First-principles data

r2SCAN gives BaAgScS₃ [No. 62] a hydrostatic pressure coefficient of the energy gap of -17.4 meV/GPa, a calculated derivative of the band gap with respect to ln V of 0.98 eV, a calculated volume deformation potential of the minimum direct band gap of 0.98 eV and a bulk modulus −V(∂P/∂V) of 56.5 GPa.

r2SCAN predicts that Cu₂MgCr₄S₈ [No. 166] has a hydrostatic pressure coefficient of the energy gap of 19.0 meV/GPa, a calculated derivative of the band gap with respect to ln V of -1.84 eV, a volume dependence of the magnetic moment, ∂ln m/∂ln V of 0.45 and a bulk modulus −V(∂P/∂V) of 96.6 GPa.

r2SCAN gives AgPd(SO₄)₂ [No. 2] a hydrostatic pressure coefficient of the energy gap of -38.2 meV/GPa, a calculated derivative of the band gap with respect to ln V of 1.55 eV, a calculated volume deformation potential of the minimum direct band gap of 1.20 eV, a volume dependence of the magnetic moment, ∂ln m/∂ln V of -0.01 and a bulk modulus −V(∂P/∂V) of 40.6 GPa.

r2SCAN predicts that Ca₃AsN [No. 221] has a hydrostatic pressure coefficient of the energy gap of -23.6 meV/GPa, a calculated derivative of the band gap with respect to ln V of 1.57 eV, a calculated volume deformation potential of the minimum direct band gap of 1.57 eV and a bulk modulus −V(∂P/∂V) of 66.4 GPa.

r²SCAN+rVV10 gives Ba₂ScInSe₅ [No. 36] a hydrostatic pressure coefficient of the energy gap of -17.5 meV/GPa, a calculated derivative of the band gap with respect to ln V of 0.72 eV, a calculated volume deformation potential of the minimum direct band gap of 0.66 eV and a bulk modulus −V(∂P/∂V) of 41.4 GPa.

r²SCAN+U predicts that Zn₂CrSbO₆ [No. 11] has a hydrostatic pressure coefficient of the energy gap of 17.3 meV/GPa, a calculated derivative of the band gap with respect to ln V of -3.48 eV, a calculated volume deformation potential of the minimum direct band gap of -2.79 eV, a volume dependence of the magnetic moment, ∂ln m/∂ln V of 0.15 and a bulk modulus −V(∂P/∂V) of 202 GPa.

r²SCAN+rVV10 predicts that CsNaTe [No. 129] has a hydrostatic pressure coefficient of the energy gap of 178 meV/GPa, a calculated derivative of the band gap with respect to ln V of -3.12 eV, a calculated volume deformation potential of the minimum direct band gap of -3.53 eV and a bulk modulus −V(∂P/∂V) of 17.5 GPa.

r²SCAN+rVV10 gives Ca₂AsP [No. 156] a hydrostatic pressure coefficient of the energy gap of -5.7 meV/GPa, a calculated derivative of the band gap with respect to ln V of 0.30 eV, a calculated volume deformation potential of the minimum direct band gap of -1.93 eV and a bulk modulus −V(∂P/∂V) of 52.4 GPa.

r²SCAN+rVV10 predicts that Ag2In2TeS3 [C2] has a hydrostatic pressure coefficient of the energy gap of 30.2 meV/GPa, a calculated derivative of the band gap with respect to ln V of -1.67 eV, a calculated volume deformation potential of the minimum direct band gap of -1.67 eV and a bulk modulus −V(∂P/∂V) of 55.3 GPa.

r2SCAN predicts that rubidium metatitanate [No. 64] has a hydrostatic pressure coefficient of the energy gap of 33.3 meV/GPa, a calculated derivative of the band gap with respect to ln V of -1.15 eV, a calculated volume deformation potential of the minimum direct band gap of -0.92 eV and a bulk modulus −V(∂P/∂V) of 34.5 GPa.

r²SCAN+rVV10 predicts that TiGeTe6 [C2/m] has a hydrostatic pressure coefficient of the energy gap of -80.5 meV/GPa, a calculated derivative of the band gap with respect to ln V of 1.81 eV, a calculated volume deformation potential of the minimum direct band gap of 1.87 eV and a bulk modulus −V(∂P/∂V) of 22.5 GPa.

r2SCAN gives TiRuIrGa [F-43m] a hydrostatic pressure coefficient of the energy gap of 1.7 meV/GPa, a calculated derivative of the band gap with respect to ln V of -0.43 eV, a calculated volume deformation potential of the minimum direct band gap of -0.69 eV and a bulk modulus −V(∂P/∂V) of 248 GPa.

r²SCAN+U gives CaNi₂O₄ [No. 13] a hydrostatic pressure coefficient of the energy gap of 1.9 meV/GPa, a calculated derivative of the band gap with respect to ln V of -0.27 eV, a calculated volume deformation potential of the minimum direct band gap of -0.41 eV, a volume dependence of the magnetic moment, ∂ln m/∂ln V of 0.66 and a bulk modulus −V(∂P/∂V) of 137 GPa.

r2SCAN gives ZnAu₂O₄ [No. 88] a hydrostatic pressure coefficient of the energy gap of 11.2 meV/GPa, a calculated derivative of the band gap with respect to ln V of -1.27 eV, a calculated volume deformation potential of the minimum direct band gap of -1.27 eV and a bulk modulus −V(∂P/∂V) of 113 GPa.

r2SCAN gives Ba₃MgRuIrO₉ [No. 164] a hydrostatic pressure coefficient of the energy gap of -5.3 meV/GPa, a calculated derivative of the band gap with respect to ln V of 0.61 eV, a calculated volume deformation potential of the minimum direct band gap of 0.61 eV, a volume dependence of the magnetic moment, ∂ln m/∂ln V of 0.40 and a bulk modulus −V(∂P/∂V) of 116 GPa.

r²SCAN+rVV10 predicts that Sr2GaGeP [P21/m] has a hydrostatic pressure coefficient of the energy gap of -39.7 meV/GPa, a calculated derivative of the band gap with respect to ln V of 1.56 eV, a calculated volume deformation potential of the minimum direct band gap of 1.53 eV and a bulk modulus −V(∂P/∂V) of 39.3 GPa.

r2SCAN predicts that NaAgZr₂F₁₁ [No. 2] has a hydrostatic pressure coefficient of the energy gap of -17.5 meV/GPa, a calculated derivative of the band gap with respect to ln V of 0.45 eV, a calculated volume deformation potential of the minimum direct band gap of 0.92 eV, a volume dependence of the magnetic moment, ∂ln m/∂ln V of -0.08 and a bulk modulus −V(∂P/∂V) of 25.5 GPa.

r²SCAN+U predicts that CaCr2HfO6 [R3] has a hydrostatic pressure coefficient of the energy gap of 15.9 meV/GPa, a calculated derivative of the band gap with respect to ln V of -2.71 eV, a calculated volume deformation potential of the minimum direct band gap of -2.74 eV, a volume dependence of the magnetic moment, ∂ln m/∂ln V of 0.22 and a bulk modulus −V(∂P/∂V) of 171 GPa.

r2SCAN predicts that Sr2Cu(PO4)2 [C2/m] has a hydrostatic pressure coefficient of the energy gap of 8.5 meV/GPa, a calculated derivative of the band gap with respect to ln V of -0.61 eV, a calculated volume deformation potential of the minimum direct band gap of -0.76 eV, a volume dependence of the magnetic moment, ∂ln m/∂ln V of 0.07 and a bulk modulus −V(∂P/∂V) of 71.7 GPa.

r²SCAN+rVV10 gives C₁₅H₁₂N₂OS [No. 2] a hydrostatic pressure coefficient of the energy gap of -110 meV/GPa, a calculated derivative of the band gap with respect to ln V of 1.30 eV, a calculated volume deformation potential of the minimum direct band gap of 1.25 eV and a bulk modulus −V(∂P/∂V) of 11.7 GPa.

r2SCAN predicts that Ba2Ti6O11N2 [Cm] has a hydrostatic pressure coefficient of the energy gap of -4.1 meV/GPa, a calculated derivative of the band gap with respect to ln V of 0.57 eV, a calculated volume deformation potential of the minimum direct band gap of 1.37 eV and a bulk modulus −V(∂P/∂V) of 139 GPa.

r2SCAN gives BaNb₂V₂O₁₁ [No. 166] a hydrostatic pressure coefficient of the energy gap of 15.3 meV/GPa, a calculated derivative of the band gap with respect to ln V of -1.37 eV, a calculated volume deformation potential of the minimum direct band gap of -1.39 eV and a bulk modulus −V(∂P/∂V) of 89.6 GPa.

r²SCAN+U gives FeCrO₄F [No. 15] a hydrostatic pressure coefficient of the energy gap of 13.0 meV/GPa, a calculated derivative of the band gap with respect to ln V of -0.38 eV, a calculated volume deformation potential of the minimum direct band gap of -1.45 eV, a volume dependence of the magnetic moment, ∂ln m/∂ln V of 0.05 and a bulk modulus −V(∂P/∂V) of 29.5 GPa.

r2SCAN gives AgCuF3 [P-1] a hydrostatic pressure coefficient of the energy gap of -47.1 meV/GPa, a calculated derivative of the band gap with respect to ln V of 3.45 eV, a calculated volume deformation potential of the minimum direct band gap of 3.44 eV, a volume dependence of the magnetic moment, ∂ln m/∂ln V of 0.05 and a bulk modulus −V(∂P/∂V) of 73.2 GPa.

r2SCAN predicts that Cr₂RuSe₄ [No. 2] has a hydrostatic pressure coefficient of the energy gap of 13.2 meV/GPa, a calculated derivative of the band gap with respect to ln V of -0.50 eV, a calculated volume deformation potential of the minimum direct band gap of 0.48 eV, a volume dependence of the magnetic moment, ∂ln m/∂ln V of 0.86 and a bulk modulus −V(∂P/∂V) of 37.6 GPa.

r²SCAN+rVV10 gives SrCaSe₂ [No. 166] a hydrostatic pressure coefficient of the energy gap of -45.2 meV/GPa, a calculated derivative of the band gap with respect to ln V of 2.26 eV, a calculated volume deformation potential of the minimum direct band gap of 1.64 eV and a bulk modulus −V(∂P/∂V) of 50.0 GPa.

r²SCAN+rVV10 gives C10H14N3NaO5S [P-1] a hydrostatic pressure coefficient of the energy gap of 13.2 meV/GPa, a calculated derivative of the band gap with respect to ln V of -0.25 eV, a calculated volume deformation potential of the minimum direct band gap of 0.43 eV and a bulk modulus −V(∂P/∂V) of 18.8 GPa.

r²SCAN+U predicts that cobaltomenite (CoSeO₃·2H₂O) has a hydrostatic pressure coefficient of the energy gap of -4.8 meV/GPa, a calculated derivative of the band gap with respect to ln V of 0.24 eV, a calculated volume deformation potential of the minimum direct band gap of 0.25 eV, a volume dependence of the magnetic moment, ∂ln m/∂ln V of -0.01 and a bulk modulus −V(∂P/∂V) of 49.4 GPa.

r²SCAN+U predicts that Sc2CrF8 [C2/m] has a hydrostatic pressure coefficient of the energy gap of -24.3 meV/GPa, a calculated derivative of the band gap with respect to ln V of 1.95 eV, a calculated volume deformation potential of the minimum direct band gap of 1.60 eV, a volume dependence of the magnetic moment, ∂ln m/∂ln V of 0.01 and a bulk modulus −V(∂P/∂V) of 80.3 GPa.

r2SCAN gives InAlO₃ [No. 62] a hydrostatic pressure coefficient of the energy gap of 36.1 meV/GPa, a calculated derivative of the band gap with respect to ln V of -7.87 eV, a calculated volume deformation potential of the minimum direct band gap of -7.90 eV and a bulk modulus −V(∂P/∂V) of 218 GPa.

r2SCAN predicts that manganese(II) hexacyanoruthenate(II) [No. 162] has a hydrostatic pressure coefficient of the energy gap of -52.8 meV/GPa, a calculated derivative of the band gap with respect to ln V of 3.47 eV, a calculated volume deformation potential of the minimum direct band gap of 3.78 eV, a volume dependence of the magnetic moment, ∂ln m/∂ln V of 0.14 and a bulk modulus −V(∂P/∂V) of 65.7 GPa.

r²SCAN+rVV10 gives CsSm₂CuSe₄ [No. 63] (remark: 4f levels left out) a hydrostatic pressure coefficient of the energy gap of -47.8 meV/GPa, a calculated derivative of the band gap with respect to ln V of 2.40 eV, a calculated volume deformation potential of the minimum direct band gap of 1.65 eV and a bulk modulus −V(∂P/∂V) of 50.3 GPa.